First-principles data

a free-standing (-111) film of 6 cation layers cut from monoclinic (P21/c) HfO2, bare, doped with 2 Nd for Hf and 1 O vacancy per 44 Å² cell, dopants in the second cation layer; LDA on r2SCAN+rVV10 geometries (remark: the same calculation in r2SCAN+rVV10 missed its lab check; includes a move of the O vacancy to the surface); segregation energy from the film's middle (negative if favorable): -0.536 eV per Nd